Within r2SCAN, MnSbSe (P2<sub>1</sub>/c) is found to have an E<sub>form</sub> of -0.4 eV per atom.
Hf<sub>3</sub>CoB<sub>7</sub> (hafnium cobalt boride) (Cmcm) was studied in r2SCAN, where its ρλ along the worst axis equals 23.5 ×10⁻¹⁶ Ω m².
BaPd<sub>2</sub>Sb<sub>2</sub> (barium palladium antimonide) (P2<sub>1</sub>/m) was studied in r2SCAN+rVV10, where its real dielectric function ε<sub>1</sub>(633 nm) equals -4.8 and its imaginary relative permittivity (2nk) at 633 nm equals 8.9.
Ti4TaC5 (I4/m) was studied in r2SCAN, where its color coordinate L* equals 73, its a* (CIELAB colour) equals 0.00, its b* (CIELAB color) equals 0.00 and its CIELAB chroma C* equals 1.
HfB<sub>12</sub> (hafnium boride) (Fm-3m) was studied in r2SCAN, where its density of states at the Fermi level equals 0.095 per eV per atom.
Within r2SCAN+rVV10, ZnScInSe<sub>3</sub> (zinc scandium indium selenide) (P2<sub>1</sub>/m) is found to have an electron density-of-states effective mass of 1.4 m0, a N<sub>c</sub> at 300 K of 4.2e+19 cm^-3, a CB1–CB2 separation of 0.00 eV, an effective mass of holes of 0.65 m0, a hole DOS effective mass of 1.1 m0 and a valence-band effective DOS at 300 K of 2.8e+19 cm^-3.
Ra<sub>3</sub>Bi<sub>2</sub>O<sub>6</sub> (radium bismuth oxide) (I4/mmm) was studied in r2SCAN, where its electron effective mass in the ab plane equals 0.43 m0 and its m<sub>e</sub>* along c equals 5.6 m0.
Within r2SCAN, FeRhIrAl intermetallic (F-43m) is found to have a density of states at the Fermi level of 0.53 per eV per atom.
Eu<sub>2</sub>(SO<sub>4</sub>)<sub>3</sub> (R-3c) was studied in r2SCAN, where its mean Eu Bader volume equals 15.8 Å³, its mean S Bader volume equals 3.5 Å³ and its mean O Bader volume equals 17.9 Å³.
V2Ga5 (P4/mbm) was studied in r2SCAN, where its ρλ along the worst axis equals 93.7 ×10⁻¹⁶ Ω m².
Within r2SCAN, ZnGa<sub>15</sub> intermetallic (P-6m2) is found to have a volume-specific absorption cross-section σ<sub>abs</sub>/V of a small sphere in H₂O (400–700 nm) of 3.1 μm²/μm³ and a volume-specific absorption cross-section σ<sub>abs</sub>/V of a small sphere in H₂O (700–1350 nm) of 1.0 μm²/μm³.
LaSc<sub>2</sub>Pt<sub>2</sub> intermetallic (I4/mmm) was studied in r2SCAN, where its optical reflectivity R at 450 nm equals 36 %, its optical reflectivity R at 550 nm equals 53 %, its optical reflectivity R at 633 nm equals 54 % and its optical reflectivity R at 650 nm equals 56 %.
Within r2SCAN, SrIrF<sub>5</sub> (strontium iridium fluoride) (C2/c) is found to have an electron band mass of 1.50 m0.
YFeCoSi<sub>2</sub> (yttrium iron cobalt silicide) (I-4m2) was studied in r2SCAN, where its ε<sub>2</sub> at 0.5 eV excluding the intraband (Drude) term equals 34, its ε<sub>2</sub> at 0.75 eV excluding the intraband (Drude) term equals 32, its ε<sub>2</sub> at 1 eV excluding the intraband (Drude) term equals 19, its ε<sub>2</sub> at 1.25 eV excluding the intraband (Drude) term equals 19, its ε<sub>2</sub> at 1.5 eV excluding the intraband (Drude) term equals 18 and its ε<sub>2</sub> at 2 eV excluding the intraband (Drude) term equals 12.
Within r2SCAN+rVV10, CsY(SeO<sub>3</sub>)Cl<sub>2</sub> (P2<sub>1</sub>/c) is found to have a mean Cs Bader volume of 38.2 Å³, a mean Y Bader volume of 12.7 Å³, a mean Se Bader volume of 18.5 Å³, a mean Cl Bader volume of 35.9 Å³ and a mean O Bader volume of 15.5 Å³.
AcVAsO<sub>6</sub> (P312) was studied in r2SCAN+U, where its magnitude of the spin contribution to the vanadium magnetic moment in the presence of SOC equals 0.81 μB.
Sc<sub>3</sub>MoB<sub>7</sub> (scandium molybdenum boride) (Cmcm) was studied in r2SCAN, where its unscreened plasma energy of the conduction electrons equals 1.86 eV, its smallest principal Drude plasma energy ħω_p equals 1.57 eV, its lowest bulk plasmon energy equals 20.32 eV, its total solar absorptance of an opaque surface equals 51 %, its luminous transmittance of a 10 nm thick film equals 28 % and its hyperbolic window width equals 0.00 eV.
Within r2SCAN+rVV10, MnSbSe<sub>2</sub>I (C2/m) is found to have a mean Mn Bader volume of 12.8 Å³, a mean Sb Bader volume of 24.2 Å³, a mean Se Bader volume of 29.0 Å³ and a mean I Bader volume of 39.7 Å³.
Within r2SCAN, NaN<sub>2</sub>HO<sub>6</sub> (C2/c) is found to have a m<sub>h</sub>* (9° from c) of 9.8 m0, a m* of holes at 9° from the normal to (100) of 20 m0 and a b-axis hole effective mass of 33 m0.
MoCrAs<sub>3</sub> (molybdenum chromium arsenide) (C2/m) was studied in r2SCAN, where its occupation n_4d per Mo atom equals 5.4, its occupied Mo 4d band centre relative to E<sub>F</sub> equals -2.63 eV, its occupation n_3d per Cr atom equals 5.1, its occupied Cr 3d band centre relative to E<sub>F</sub> equals -2.20 eV, its occupation n_4s per As atom equals 1.6 and its occupied As 4s band centre relative to E<sub>F</sub> equals -11.19 eV.
Within r2SCAN, Ba<sub>6</sub>MgSi<sub>2</sub> (barium magnesium silicide) (Immm) is found to have an E<sub>form</sub> of -0.3 eV per atom.
Within r2SCAN, ZnH<sub>2</sub>Se<sub>2</sub>O<sub>8</sub> (P2<sub>1</sub>/c) is found to have a C<sub>46</sub> of 0.6 GPa.
Bi<sub>4</sub>Ti<sub>3</sub>O<sub>12</sub> (bismuth titanium oxide) (Cc) was studied in HSE06, where its calculated smallest direct band-gap energy E<sub>g</sub>,dir equals 3.92 eV, its calculated band gap in the presence of spin-orbit coupling equals 3.31 eV and its calculated E<sub>g</sub>^dir (with SOC) equals 3.46 eV. In experiments on Bi4Ti3O12 (phase not stated), the band gap is 3.1 eV.
NaAgPuBr<sub>6</sub> (sodium silver plutonium bromide) (P-31c) was studied in r2SCAN+rVV10, where its total magnetic moment per atom equals 0.4 μB/atom.
Within r2SCAN, RbSrBO<sub>3</sub> (P6<sub>3</sub>/mmc) is found to have an energy above the ground-state hull of 22 meV per atom, an atomization energy per atom of 5.57 eV per atom and a mass density of 4.10 g/cm³.
Within r2SCAN, AgMnOTe (P4/nmm) is found to have a hyperbolic window width of 1.23 eV and an average interband ε₂ between 800 and 2500 nm of 3.7.
Within r2SCAN, TaNb<sub>2</sub>AlB<sub>8</sub> (tantalum niobium aluminum boride) (P6/mmm) is found to have a N_5d(E<sub>F</sub>) of Ta in states/(eV·Ta atom) of 0.63, a N_4d(E<sub>F</sub>) of Nb in states/(eV·Nb atom) of 0.74, a N_3p(E<sub>F</sub>) of Al in states/(eV·Al atom) of 0.031 and a N_2p(E<sub>F</sub>) of B in states/(eV·B atom) of 0.094.
Within r2SCAN, LaCuAl11 (C2/m) is found to have a C<sub>44</sub> of 54.7 GPa, a C<sub>55</sub> of 34.2 GPa, a C<sub>66</sub> of 38.3 GPa, a C<sub>15</sub> of -1.0 GPa, a C<sub>25</sub> of -7.2 GPa and a C<sub>35</sub> of -0.7 GPa.
Within r2SCAN, KEr<sub>2</sub>CuS<sub>4</sub> (potassium erbium copper sulfide) (Cmcm) is found to have an energy spacing of the two uppermost valence bands of 0.11 eV.
PbNi<sub>2</sub>F<sub>6</sub> (lead nickel fluoride) (P-31m) was studied in r2SCAN+U, where its total magnetic moment per atom equals 0.0 μB/atom.
Within r2SCAN, ScRh<sub>5</sub>Zn<sub>4</sub> intermetallic (P4/mmm) is found to have an incompressibility of 183 GPa.
Within r2SCAN, KSb<sub>4</sub>F<sub>13</sub> (I-4) is found to have a shear modulus of 11.3 GPa, an E-modulus of 29.1 GPa, a Poisson's coefficient ν of 0.28, a mass density of 4.42 g/cm³, a modulus of hydrostatic compression of 22.1 GPa and an A^U of 0.36. When it is measured, the density is 4.32 g/cm³ (measured density).